Computed values

According to rev-vdW-DF2, the CHCHCHCHCC adsorbate on Mo(110) has a d_min(C–Mo), adsorbate C to surface Mo of 2.05 Å, a d_min(H–Mo), adsorbate H to surface Mo of 2.10 Å, a d_max(C-C) within the adsorbate of 1.47 Å and a d(C–H) in the adsorbate of 1.15 Å.